Computed values

Hf4SnGe (P4/mcc) by r2SCAN -> Hf 5d contribution to N(E_F) in states per eV per Hf atom 0.46, Sn 5s contribution to N(E_F) in states per eV per Sn atom 0.011, Sn 5p contribution to N(E_F) in states per eV per Sn atom 0.088, Ge 4s contribution to N(E_F) in states per eV per Ge atom 0.006, Ge 4p contribution to N(E_F) in states per eV per Ge atom 0.076
Np3PaCs4S12 (Im-3m) by r²SCAN+rVV10 -> Pa 6d contribution to N(E_F) in states per eV per Pa atom 0.027, Pa 5f contribution to N(E_F) in states per eV per Pa atom 0.12, Np 6d contribution to N(E_F) in states per eV per Np atom 0.021, Np 5f contribution to N(E_F) in states per eV per Np atom 0.72, S 3p contribution to N(E_F) in states per eV per S atom 0.14